DFT results

formula; system; theory; remark; result
amorphous InGaZnO4 of low density (5.24 g/cm³); "Ga atom (with a share of the trapped electrons; neighbours O at 1.84, 1.88 and 1.89 Å; nearest metal Zn at 2.56 Å; 1.67 Å from the defect) at an O vacancy holding one H (charge -1; as H on metal; the missing O was bonded to 1 Ga and 2 Zn; nearest metals Zn at 1.3 Å, Zn at 1.6 Å, Ga at 1.7 Å, In at 3.1 Å and Zn at 3.5 Å)"; HSE06 ΔSCF on r2SCAN geometries; "not checked against measurements; a learned potential made the glass; metals trap two of the electrons, and in HSE06 such forms are almost never as stable as charge +1; without the cell's charged background, about 0.2 eV higher per unit of positive charge"; Ga 2p core-level binding energy shift relative to the Ga average in the defect-free film -0.83 eV
restructured amorphous SiO2 surface bearing OH groups following uptake of 5.5 HCl per nm²; 1.45 nm² cell; r2SCAN+rVV10; "a rebuilt layer, which a real surface needn't reach; one patch of a glass that a learned potential made"; "avg. Bader partial charge, added H on 1 O 0.65 e; r(H-O), average bond length for added H atoms bonded to 1 O 0.998 Å"